crystal	symmetry	system	theory	result
AcRhSi3	Cmcm	-	r2SCAN	magnetic moment 0.00 μ_B/atom
La3BN3	P4/mmm	(100) facet	PBEsol	surface formation energy 1.04 J/m²
Na2Ba3Ca5B6N12	P-1	-	r2SCAN	cell volume per atom 15.2 Å³ per atom
CeThO4	P-3m1	-	r²SCAN+rVV10	shear modulus G 77 GPa; Young's modulus 202 GPa
BaTb2Rh3Ir3	P-3m1	-	r2SCAN	crystallographic density Dx 13.34 g/cm^3; formation energy with respect to competing phases 44 meV atom⁻¹; N(EF) 0.87 per eV per atom
KNb4O4N	P4/mmm	(001) surface	r2SCAN	surface formation energy 0.60 J/m²
Mg2As2O7	C2	-	HSE06	calculated Eg 5.52 eV
Ta19O20	I41/amd	-	r2SCAN	magnetic moment 0.00 μ_B/atom
CsPa3O8	R-3m	-	r²SCAN+rVV10	cell volume per atom 15.5 Å³ per atom
KHg4InGa4Se6S6	P1	-	r2SCAN	bulk modulus B0 30 GPa
Ba2Bi2O5	Pbam	-	HSEsol	calculated min. direct gap 1.75 eV; crystallographic density Dx 8.15 g/cm^3; formation energy with respect to competing phases 25 meV atom⁻¹
Y7Sc4AsN12	P3m1	-	r²SCANh	crystallographic density Dx 5.37 g/cm^3; formation energy with respect to competing phases 133 meV atom⁻¹
LiEu2YS4	Pnma	-	r2SCAN	cell volume per atom 23.7 Å³ per atom
Cu3AuAl	P213	-	r2SCAN	E_f -0.14 eV per atom
Ta5PtZn2	P-4m2	-	r2SCAN	bulk modulus B0 198 GPa
Cu3Au-type VPt3	-	-	r2SCAN	shear modulus G 116 GPa; Young's modulus 302 GPa
(N2Se2S)(CF3SO3)	P21/c	-	r²SCAN+rVV10	magnetic moment 0.00 μ_B/atom
YCuSi	P63/mmc	-	r2SCAN	bulk modulus B0 101 GPa
MgAl2O4 spinel	Fd-3m	-	GW (G0W0 from r²SCAN)	calculated Eg 8.77 eV
W4Ni2Rh3Ir7	P-4m2	-	r2SCAN	E_f -0.23 eV per atom
Sr15Ag4O24	P2	-	r2SCAN	E_f -2.12 eV per atom
BaOs2As2	I4/mmm	-	r2SCAN	bulk modulus B0 91 GPa
Sc4CuAl7	R-3m	-	r2SCAN	bulk modulus B0 97 GPa
TlBO2	Pnma	-	HSE06	calculated min. direct gap 3.88 eV